{"formula": "MoNbS2Se2", "sg": "#187", "case": "Sb_{Se}, 1 of 8 replaced", "xc": "r²SCAN+SOC", "remark": "doubtful: it includes the strain energy of another functional's geometry", "substitution energy [eV]": 1.7}
{"formula": "LaOTe", "sg": "#64", "xc": "MACE-MPA-0 (machine-learned potential)", "formation energy [eV/atom]": -2.5}
{"formula": "Cu3Sn", "sg": "#194", "xc": "MACE-MPA-0 (machine-learned potential)", "formation energy [eV/atom]": 0.0, "lab value": "Cu3Sn (ε): formation enthalpy = -30 kJ/mol"}
{"formula": "ordered Zr0.5Ti0.5Si", "sg": "#11", "xc": "DFT-PBEsol", "remark": "without LO-TO splitting", "highest zone-center phonon [cm-1]": 429}
{"formula": "FeMn", "sg": "#221", "case": "(110) surface, d_slab = 5.8 Å", "xc": "DFT (LDA)", "remark": "doubtful", "magnetic moment [μB/atom]": 1.0}
{"formula": "Co", "sg": "Fm-3m", "case": "(110) surface, 3.7 Å film", "xc": "DFT (LDA)", "density of states within about 0.2 eV of the Fermi level [states/eV per atom]": 1.597, "spin polarisation near the Fermi level [%]": -80.31, "largest spin moment on one atom [μB]": 1.839}
{"formula": "ordered Li2Se0.5S0.5", "sg": "#123", "xc": "GW (G₀W₀@PBE)", "theoretical band gap [eV]": 4.5}
{"formula": "MnFeAlGaF10", "sg": "Cm", "xc": "r²SCAN+rVV10", "largest spin moment on one atom [μB]": 4.124, "energy of mixing from MnFeGa2F10 and MnFeAl2F10 in the C2/m structure [meV/atom]": 1.540}
{"formula": "GeNi2", "sg": "#194", "case": "(11-20) surface, d_slab = 4.0 Å", "xc": "revPBE", "density of states within about 0.2 eV of the Fermi level [states/eV per atom]": 1.177}
{"formula": "FeCo3", "sg": "Pmmm", "case": "(110) surface, 4.0 Å film", "xc": "DFT-PBEsol", "work function [eV]": 5.0}
{"formula": "AuGa", "case": "(001) film, ~13 Å thick", "xc": "DFT (LDA)", "density of states within about 0.2 eV of the Fermi level [states/eV per atom]": 0.337}
{"formula": "Se4SnZr", "sg": "#74", "xc": "DFT-PBEsol", "density of states within about 0.4 eV of the Fermi level [states/eV per atom]": 0.292}
{"formula": "CaO6V2", "sg": "#12", "case": "(110) surface, d_slab = 3.5 Å", "xc": "DFT (r2SCAN)", "ionization potential [eV]": 7.4}
{"formula": "CHf2N2Zr", "sg": "#5", "xc": "MACE-MPA-0 (machine-learned potential)", "bulk modulus [GPa]": 282}
{"formula": "α-Ga2O3", "case": "(0001) surface, d_slab = 4.5 Å", "xc": "BLYP", "electron affinity [eV]": 3.6, "lab value": "Ga2O3 (β): electron affinity = 4 eV (bulk)"}
{"formula": "CZr", "case": "(001) film, approximately 9 Å thick, with Hf on the outermost Zr sites", "xc": "DFT-PBE", "mean distance to the nearest neighbour [Å]": 2.291, "height between the outermost atoms [Å]": 7.040, "distance from a replaced site to the nearest atom of the rest of the film [Å]": 2.236}